Calculated properties

## OSrTeZn [Cmcm]
HSE06@PBE results
calculated E_gap: 2.2 eV

## MoS2Se6Sn3 [P3m1]
DFT (PBEsol) results
calculated E_gap: 0.0 eV

## MgO8SnTa2 [Amm2]
HSE06 hybrid DFT results
calculated E_gap: 3.6 eV

## MgO2Sn, 2D slab, strained -1% along both in-plane axes
r2SCAN meta-GGA results
calculated E_gap: 2.5 eV

## ScAlN2 [P3m1]
DFT (PBEsol) results
calculated E_gap: 3.1 eV

## NSTa2 [Amm2], -1.2% [010] uniaxial strain
DFT (PBEsol) results
calculated E_gap: 0.0 eV

## ordered Hf0.5Zr0.5Cl3 [P312], under 4.5 GPa
PBE+D3(BJ) results
calculated E_gap: 0.0 eV

## B2 RuSc, -1.5% (001) biaxial strain
DFT (PBE) results
calculated E_gap: 0.0 eV